Task: estimate the DFT (PBE) result for Ge substituting for P in Al4P3N [P-43m] (1 in 12).
Answer: largest spin moment on one atom 0.171 μB

Task: estimate the r2SCAN meta-GGA result for a N substitutional on O in α-PbO2-type GeO₂ (sublattice concentration 1/16) (remark: doubtful).
Answer: largest spin moment on one atom 0.620 μB

Q: What does r2SCAN meta-GGA give for Cs₂LiCoF₆ [R-3m]?
A: The largest spin moment on one atom is 3.116 μB.

Q: What does r2SCAN meta-GGA give for a neutral Ga vacancy (site 2 of 4) in InGa₄AlP₆ [P3m1] (36 atoms per supercell)?
A: The largest spin moment on one atom is 0.317 μB.

Q: What does PBE+D3(BJ) give for an As substitutional on Te (site 2 of 4) in a sheet of BiSbSeTe₂ (sublattice concentration 1/8)?
A: The largest spin moment on one atom is 0.212 μB.

Task: estimate the r2SCAN meta-GGA result for Cs₄IrPtF₁₂ [P-3m1].
Answer: largest spin moment on one atom 0.535 μB

Task: estimate the DFT (PBEsol) result for a N substitutional on O in cubic BaZrO₃ [Pm-3m] (8.33% N doping) (remark: doubtful).
Answer: largest spin moment on one atom 0.434 μB

Task: estimate the DFT (PBEsol) result for B substituting for Ge (site 2 of 2) in SnGe2SiO8 [Imm2] (16.7% B).
Answer: largest spin moment on one atom 0.280 μB